Computed values

Formula & Space group & Case & Method & Remark & Result \\
\hline
glassy SiO$_{2}$ & - & one CH4 molecule, at one cell's bottleneck, in a ring of 9 Si and 9 O atoms, centred 2.05 Å from the nearest atom of the undisturbed glass, closest contact H to O 1.96 Å & transition-state theory on r2SCAN+rVV10 & not checked against measurements; a learned potential made the glass; uncertain by an order of magnitude or more; a real film may be far more permeable & log10 of the permeability in mol/(m s Pa) (that cell's, dilute gas, 25 °C) -42.7; log10 of the permeability in mol/(m s Pa) (that cell's, dilute gas, 200 °C) -32.5; log10 of the permeability in mol/(m s Pa) (that cell's, dilute gas, 400 °C) -27.3; log10 of the permeability in mol/(m s Pa) (that cell's, dilute gas, 900 °C) -21.9 \\
the reaction MoCl4(g) + 2/3 (CH3)2NNH2(g) → Mo(s) + 4/3 HCN(g) + 4 HCl(g) & - & - & ωB97M-V with measured sublimation enthalpies & this method missed its lab check & reaction enthalpy at 298 K 0.89 eV \\
low-density amorphous InGaZnO$_{4}$ (4.75 g/cm³) & - & O atom (bonded to 1 In, 1 Ga and 1 Zn; 2.71 Å from the defect) at an O vacancy (charge +2; the missing O was bonded to 1 In, 1 Ga and 1 Zn; nearest metals Zn at 2.3 Å, In at 3.3 Å, Ga at 3.3 Å and In at 3.6 Å) & r2SCAN & such values missed their lab check; a learned potential made the glass & quadrupole coupling C_Q of ¹⁷O 4.98 MHz; field-gradient asymmetry η 0.13 \\
bare Ru(0001) & - & RuO4 adsorbed on a full inhibitor layer of methanesulfonic acid (bound by MeSO3H → CH3SO3* + ½ H2; 5.7 per nm²), 1.57 nm² cell & transition-state theory on optB88-vdW//r2SCAN+rVV10 & not checked against measurements; each molecule is taken to wait as the bound ion; the adsorbed precursor is ionized, so this holds only at about one per cell; with estimated vibrations & Arrhenius activation energy of molecular desorption (250 °C) 1.53 eV; log10 of the rate constant of molecular desorption in s⁻¹ (150 °C) -2.8; log10 of the rate constant of molecular desorption in s⁻¹ (250 °C) 0.7; log10 of the rate constant of molecular desorption in s⁻¹ (350 °C) 3.0 \\
polar orthorhombic HfO$_{2}$ & Pca2$_{1}$ & chromium interstitial defect ($\mathrm{Cr_{i}}$), in the lowest form on its migration path & r2SCAN & the supercell may bias an open shell's anisotropy; not checked against measurements & lowest principal value of the elastic dipole (positive if it expands the crystal) (charge +3, Fermi level at the valence band top) 15.7 eV; middle principal value of the elastic dipole (positive if it expands the crystal) (charge +3, Fermi level at the valence band top) 21.0 eV; highest principal value of the elastic dipole (positive if it expands the crystal) (charge +3, Fermi level at the valence band top) 42.7 eV \\
an adlayer of atomic Rh on Rh(111) & - & 1.01 nm² cell & rev-vdW-DF2 & not checked against measurements; lies above a mixture of thinner and denser layers in rev-vdW-DF2 & mean formation energy per adsorbate (4.0 per nm², against Rh(s)) 0.94 eV; mean formation energy per adsorbate (6.0 per nm², against Rh(s)) 0.75 eV; mean formation energy per adsorbate (7.9 per nm², against Rh(s)) 0.52 eV; mean formation energy per adsorbate (9.9 per nm², against Rh(s)) 0.43 eV; mean formation energy per adsorbate (11.9 per nm², against Rh(s)) 0.28 eV; mean formation energy per adsorbate (13.9 per nm², against Rh(s)) 0.15 eV \\